First-principles data

- Sb4Se3Te3 (C2/m): PBEsol (remark: without LO-TO splitting) highest zone-center phonon 185 cm-1
- yttrium oxyiodide (P4/nmm), two-dimensional structure, 2L: PBEsol ionization potential 6.3 eV
- Cd<sub>4</sub>MgSe<sub>5</sub> (I-4m2), (100) slab, slab thickness = 8.6 Å: PBE+D3(BJ) (remark: doubtful: it includes the strain energy of another functional's geometry) surface energy 0.5 J/m2
- NbTa<sub>3</sub> (Fm-3m), neutral tantalum-site vacancy (next to 4 Nb and 4 Ta), 32-atom supercell, Ta-rich conditions: r2SCAN+rVV10 formation energy 2.8 eV
- lithium orthosilicate (Cmcm): PBE mean electronic relative permittivity 2.738, long-wavelength refractive index (mean over directions) 1.655 [measured: Li4SiO4 (P21/m): refractive index 1.6 (single value listed)]
- vacancy-ordered double perovskite cesium hafnium chloride, neutral hafnium-site vacancy, 36-atom cell, μ<sub>i</sub> = μ<sub>i</sub>(pure element): PBEsol formation energy 13.0 eV
- silicon diselenide (Fdd2): LAK electron effective mass 2.15 m_e
- SnPdAg<sub>2</sub> (P2<sub>1</sub>/m), (010) slab, slab thickness = 7.0 Å: SevenNet-l3i5 (machine-learned potential) surface energy 0.6 J/m2
- PdSeS (P21/c), (010) surface, 8.6 Å film: PBEsol surface energy 0.6 J/m2
- NiMnTe<sub>2</sub> (P-3m1), (10-10) slab, slab thickness = 10.5 Å: MACE-MPA-0 (machine-learned potential) surface energy 0.2 J/m2
- Pb<sub>4</sub>S<sub>2</sub>SeTe (C2/m), (100) slab, slab thickness = 7.0 Å: PBEsol ionization potential 5.2 eV
- TaN (P-6m2), under -2.4% of biaxial strain in the (0001) plane: PBE+rVV10L density of states within about 0.4 eV of the Fermi level 0.047 states/eV per atom
- GaAl<sub>5</sub>Se<sub>3</sub>S<sub>3</sub>, two-dimensional structure: LDA (remark: doubtful) electron affinity 3.9 eV
- Ni<sub>4</sub>Pd<sub>2</sub>Fe (C2/m), (100) slab, slab thickness = 4.2 Å: PBEsol work function 4.8 eV
- palladium disulfide, two-dimensional structure: r2SCAN lattice constant a 5.428 Å, lattice constant b 5.538 Å, height between the outermost atoms 1.276 Å
- copper chromium disulfide (R3m), (11-20) slab, slab thickness = 6.9 Å: WC magnetic moment 0.8 μB/atom
- Heusler Co<sub>2</sub>MnSi, (110) slab, slab thickness = 7.8 Å: PBE computed band gap 0.0 eV [measured: bulk Co2MnSi (full-Heusler, Fm-3m): band gap 0 eV (metallic, no gap)]
- NiCuZn2 (Pmmm), (110) surface, 4.2 Å film: PET-OMat-S (machine-learned potential) surface energy 1.2 J/m2
- Sn<sub>4</sub>S<sub>5</sub>Se<sub>2</sub>Te (Cm), neutral sulfur-site vacancy (site 4 of 4), 24-atom cell, μ<sub>i</sub> = μ<sub>i</sub>(pure element): PBE formation energy 1.0 eV
- Sn<sub>2</sub>ZrS<sub>6</sub> (C2/m): MACE-MPA-0+D3(BJ) (machine-learned potential) volume 22 Å³/atom
- alpha-MoB2 (P6/mmm), (10-11) surface, 8.2 Å film: LDA work function 5.2 eV
- InNbSi2 (R3m), (11-20) surface, 5.2 Å film: LDA density of states within about 0.2 eV of the Fermi level 0.494 states/eV per atom
- Sn<sub>2</sub>Zn<sub>4</sub>SiGeO<sub>12</sub> (R3): r2SCAN (remark: doubtful: it includes the strain energy of another functional's geometry) energy of mixing from Zn2SnGeO6 and Zn2SnSiO6 in the R3 structure 2.909 meV/atom
- cadmium chloride (R-3m), two-dimensional structure, 1 ML: PBE+D3(BJ) ionization potential 8.0 eV